Simulation summary

With r2SCAN with spin-orbit coupling, ΔSCF scaled to measurement, we obtain for ScBaKGe₂O₇ (Cc, no. 9) (ion: Pb2+) a position of the A absorption band of Pb²⁺ of 4.85 eV.
Calculations on ScBaNaGe₂O₇ (P-1, no. 2) (ion: Pb2+) with r2SCAN with spin-orbit coupling, ΔSCF scaled to measurement yield a position of the A absorption band of Pb²⁺ of 4.92 eV.